Calculated properties

| formula | space group | system | theory | calculated E_gap [eV] |
|---|---|---|---|---|
| NbWSi4 | Cmmm | - | PBE | 0.00 |
| GeSi3 | P3m1 | ε_biax = -1% in the (0001) plane | PBEsol | 0.28 |